First-principles data

| compound | case | functional | WBI(Cd–O_ligand) | Cd–OH Wiberg bond index | minimum cadmium–water Wiberg bond index | maximum Cd–OH₂ Wiberg bond index |
|---|---|---|---|---|---|---|
| aqueous [Cd(H3SiO4)(OH)(H2O)4] complex | distorted octahedral, singlet, ligand bound by 1 O, protonated at O ×3; ligand, in any protonation state: silicate | ωB97M-V/SMD//B3LYP-D4 with no outer waters | 0.12 | 0.21 | 0.06 | 0.10 |